* LaCo2BP in I4mm, neutral Co vacancy, 25-atom cell: r2SCAN meta-GGA mean outward shift of the defect site's first shell of neighbours -0.131 Å, largest shift of a host atom 0.269 Å
* thortveitite-type manganese pyroarsenate: DFT (PBEsol) (remark: not the ground state; doubtful: the gap is so narrow that the bands may be crossed or inverted) theoretical band gap 0.10 eV